Computed values

At the optB88-vdW//r²SCAN+rVV10 level, tetrakis(dimethylamido)hafnium adsorbed on a full inhibitor layer of methanesulfonic acid (bound by MeSO3H + OH* → CH3SO3* + H2O; 4.2 per nm²) on a-HfO2 (6.7 OH/nm²) (supercell area of 1.19 nm²) (remark: not checked against measurements; one patch of a glass that a learned potential made) shows an adsorption energy for molecular (undissociated) adsorption, negative if favourable of -1.06 eV.
At the DFT (PBEsol) level, the Rh vacancy on CsCl-structured RhAl(210) with Al termination (bulk-terminated, minimum-surface-energy termination) (remark: the same calculation in r2SCAN missed its lab check on pure metals' adatoms) shows an energy barrier to migration parallel to [001] of 1.94 eV and an activation energy for diffusion along [001] (formation + migration), stoichiometric crystal at 300 °C of 2.87 eV.
At the r²SCAN+rVV10 level, the polar Pca2₁ phase of ZrO2 with 6.25 cat.% Y and compensating vacancies on 1.56% of O sites ((111) film under -1% biaxial strain, one quasirandom Zr30Y2O63 supercell, lowest of the unconstrained polarization-reversal paths found, 32 f.u. reversed) (remark: not checked against measurements) shows a polarization switching barrier of 28.5 meV per formula unit.
At the CCSD(T)//PBE0-D3(BJ) level, the gas-phase reaction Ti(CF3)(NMe2)3 → Ti(CF3)(NMe2)2 + NMe2 (remark: not checked against measurements; a species has a lower, rearranged form) shows a bond-breaking enthalpy at 298 K of 380.9 kJ/mol.